At the DFT-r2SCAN level, AlF₃ (aluminum trifluoride) [P1̄, no. 2] shows a G-modulus of 62 GPa and an E of 130 GPa.
At the DFT-r2SCAN level, Ta₃LiN₄ [P3̄m1, no. 164] shows a G-modulus of 112 GPa and an E of 286 GPa.
According to DFT-r2SCAN, ThMgCu4 [F-43m] has a G-modulus of 41.9 GPa and an E of 111 GPa.
At the DFT-r2SCAN level, GaZr₂Si₃ [Amm2, no. 38] shows a G-modulus of 95 GPa and an E of 228 GPa.